r2SCAN run on low-density amorphous InGaZnO4 (5.24 g/cm³), O atom (bonded to 3 In and 1 Zn at 2.04 to 2.16 Å), defect-free, melt-quenched sample 4 (remark: such values missed their lab check; a learned potential made the glass) finished: quadrupole coupling C_Q of ¹⁷O = -0.83 MHz, field-gradient asymmetry η = 0.05